Computed values

Task: estimate the DFT-LDA result for Ge replacing Ga (site 1 of 4) in trigonal Ga4Te2SeS in P3m1, trigonal (1-in-16 replacement) (remark: doubtful: the moment doesn't fit the electron count, so bands are partly filled on this k-mesh).
Answer: M_tot per cell 0.559 μB and highest spin moment of any atom 0.147 μB

Q: What does WC give for the neutral Y vacancy in rhombohedral YScB2O6 in R-3, rhombohedral (simulation box of 40 atoms)?
A: The M_tot per cell is 3 μB and the highest spin moment of any atom is 0.299 μB.

Q: What does r2SCAN0 give for S replacing P (next to 4 Al) in trigonal InAl2P2As in P3m1, trigonal (1-in-8 replacement) (remark: doubtful)?
A: The M_tot per cell is 0.500 μB and the highest spin moment of any atom is 0.008 μB.

Q: What does r2SCAN meta-GGA give for W replacing Ta in LiNbO3-type lithium tantalate (1-in-8 replacement) (remark: doubtful)?
A: The M_tot per cell is 0.333 μB and the highest spin moment of any atom is 0.248 μB.

Q: What does DFT (PBE) give for Cd replacing Al (next to 1 Al and 3 S) in a sheet of ordered AlSe0.5S0.5 (12.5% Cd doping) (remark: doubtful: the moment doesn't fit the electron count, so bands are partly filled on this k-mesh)?
A: The M_tot per cell is 0.875 μB and the highest spin moment of any atom is 0.071 μB.

Task: estimate the DFT (PBE) result for the neutral C vacancy (site 3 of 5) in monoclinic ordered Ge0.2Si0.8C in Cm, monoclinic (simulation box of 30 atoms).
Answer: M_tot per cell 1.925 μB and highest spin moment of any atom 0.120 μB

Q: What does DFT-LDA give for the neutral Si vacancy in tetragonal ordered Ge0.5Si0.5O2 in P-421m, tetragonal (simulation box of 24 atoms) (remark: doubtful: the moment doesn't fit the electron count, so bands are partly filled on this k-mesh)?
A: The M_tot per cell is 3.083 μB and the highest spin moment of any atom is 0.344 μB.

Task: estimate the DFT-LDA result for the neutral Mn vacancy in rhombohedral MnHfO3 in R3c, rhombohedral (simulation box of 40 atoms).
Answer: M_tot per cell 3 μB and highest spin moment of any atom 3.784 μB